DFT results

quartz (silicon(IV) oxide) (P3221, #154), defect pair of a substitutional Hf impurity at the Si site and an O interstitial, charge -1, spin 1/2, about C1 symmetry, nucleus: O with 1 Si at 1.68 Å and 1 Hf at 2.05 Å, part of the defect, 2.05 Å from the atom with the most spin | r²SCAN on HSE06 geometries (remark: in a test radical the isotropic part was over 25% off the all-electron value) | isotropic ¹⁷O hyperfine constant A_iso -48.5 MHz | A_dip(¹⁷O) (A∥ = A_iso + 2A_dip) -74.5 MHz